DFT results

Ce3PdIn11 (P4/mmm) by r²SCAN => electrons per atom (filled shells, In 5s) 1.1, band centre from the Fermi level (filled shells, In 5s) -5.39 eV, electrons per atom (filled shells, In 5p) 1.8, band centre from the Fermi level (filled shells, In 5p) -2.82 eV
Au₂ZnSn (P2₁/m) by HSE06 => calculated band gap 0.00 eV
LaTiOSe2 (C2/m) by r²SCAN => elastic constant (C44) 58.5 GPa, elastic constant (C55) 39.3 GPa, elastic constant (C66) 57.4 GPa, elastic constant (C15) 2.2 GPa, elastic constant (C25) -1.4 GPa, elastic constant (C35) 10.4 GPa
Na2Lu2B2TeO10 (P21/c) by r²SCAN => mean Bader charge (Na) 0.89 e, mean Bader charge (Lu) 2.27 e, mean Bader charge (B) 2.41 e, mean Bader charge (Te) 3.43 e, mean Bader charge (O) -1.46 e
Ba₂SiAs₂ (P2₁/c) by r2SCAN+rVV10 shifted to the HSE06 gap => refractive index at 589 nm (nearly perpendicular to the bc plane) 2.67, refractive index at 589 nm (along b) 3.43, refractive index at 589 nm (at 5° from c) 4.20
K₂CdFeCl₆ (P1̄) by r2SCAN+U+rVV10 shifted to the HSE06 gap => refractive index at long wavelengths 1.79, electronic permittivity 3.19, refractive index at 589 nm 1.82, birefringence at long wavelengths 0.011, birefringence at 589 nm 0.013, Abbe number 30
Ba₃Sr₂Mg (Cmmm) by r²SCAN => electrons per atom (filled shells, Ba 5p) 6.0, band centre from the Fermi level (filled shells, Ba 5p) -14.55 eV
MnPd₅Sn₃ (P6₃/mcm) by r²SCAN => formation energy -0.48 eV/atom
SrGa₄Al₃ (P4/mmm) by r²SCAN => formation energy -0.21 eV/atom
Bi₃O₂F₅ (Pnma) by r2SCAN shifted to the HSE06 gap+SOC => refractive index at long wavelengths 2.04, electronic permittivity 4.18, refractive index at 589 nm 2.10, birefringence at long wavelengths 0.046, birefringence at 589 nm 0.051, Abbe number 25
Zn₂Ti₂SnO₇ (Cmc2₁) by r²SCAN => volume 13.7 Å³/atom
C9H14N2O2S2 (P-1) by r2SCAN+rVV10 => hole mass (at 8° from [1−10]) 27 m_e
C₈H₃Cl₂FN₂ (P2₁/c) by r2SCAN+rVV10 => field gradient Vzz (F) 27.2 ×10²¹ V/m², field gradient's asymmetry (F) 0.24
MnCu₄ (I4/m) by r²SCAN => interband ε2 (3 eV) 13, interband ε2 (5 eV) 6.1
LiRhSnO₄ (Imma) by r²SCAN => electron mass (along c) 0.63 m_e, electron mass (along b) 0.81 m_e, electron mass (along a) 0.91 m_e
Y₂NiMnO₆ (C2/m) by r2SCAN+U => electron mass (along b) 1.6 m_e, electron mass (at 11° from [10−1]) 2.0 m_e, electron mass (at 24° from [101]) 2.6 m_e